Simulation summary

We ran optB88-vdW//r2SCAN+rVV10 on the reaction NH2* + aniline → NHPh* + NH3 on α-cristobalite SiO2(101) with 4.9 NH2 per nm² (1.63 nm² cell) (remark: r2SCAN+rVV10 missed its lab check on barriers; the slab has a lower form; the surface is metastable, as it has a lower form) and found that its reaction barrier from the adsorbed state is 1.53 eV and its saddle-point energy relative to the isolated reactants is 0.71 eV.

We ran rev-vdW-DF2//r2SCAN+rVV10 on the etch step (*Si)2(*SiCl)GeCl → the surface without it + GeCl2(g) (GeCl2 leaving, with its neighbour's Cl; Ge in place of the reacting Si atom) on Si(100)(2×1)-Cl, one Cl atop each dimer atom (simulation cell with a 1.18 nm² cross-section parallel to the surface) (remark: r2SCAN+rVV10 missed its lab check on barriers; a spin crossing wasn't calculated; for the first to leave a perfect terrace; the products lie above the transition state; the saddle covers only part of the step) and found that its activation energy is 3.10 eV.